Compound; System; Method; Remark; lg of the substrate-to-substrate uptake rate ratio, Ru(0001) divided by SiO2, T = 150 °C; lg of the substrate-to-substrate uptake rate ratio, Ru(0001) divided by SiO2, T = 250 °C; lg of the substrate-to-substrate uptake rate ratio, Ru(0001) divided by SiO2, T = 350 °C
clean Ru(0001) surface versus an a-SiO2 surface with 4.1 OH groups per nm²; initial uptake of bis(tert-butylimido)bis(dimethylamido)molybdenum with no inhibitor, 10 Pa precursor partial pressure; transition-state theory on r2SCAN+rVV10 (no better than guessing on published processes); "this method missed its lab check on sticking probabilities; first steps on ideal surfaces, not a film's selectivity; one patch of a glass that a learned potential made; the slab has a lower form; this approach missed its lab check on selectivity; uptake on Ru(0001) may be too high; uptake on SiO2 may be too high"; 0.0; 0.0; 0.0